wurtzite-derived Zn2SbN3 (010) surface
functional: r2SCAN+rVV10
γ_surf: 1.5 J m⁻²

NaInSe2 (space group R-3m), no spin
functional: r2SCAN+rVV10
ΔHf: -1.0 eV/atom